PET-MAD-S 1.6 (machine-learned potential) run on La2CF2 in P-3m1, trigonal finished: lowest optical phonon frequency at Γ (imaginary shown as negative) = 87.52 cm⁻¹, mean κ_lat (T = 300 K) = 2.233 W/(m·K), phonon thermal conductivity κph in the plane normal to c at 300 K = 2.294 W/(m·K), c-axis phonon thermal conductivity κph at T = 300 K = 2.110 W/(m·K), mean κ_lat of the monoisotopic crystal at T = 300 K = 2.233 W/(m·K)